PBEsol run on OH-terminated amorphous SiO2 (4.1 OH nm⁻²), band of the symmetric C-H stretch of CH3 bonded to O (3 modes per cell) at the reacting site after the step O-H* + Si(nPr)(OMe)3 → O-Si(OMe)3* + C3H8, cell area 1.5 nm² (remark: one small patch, and a learned potential made the glass; the product may have lower forms) finished: mean length of the bonds involved in the stretch = 1.104 Å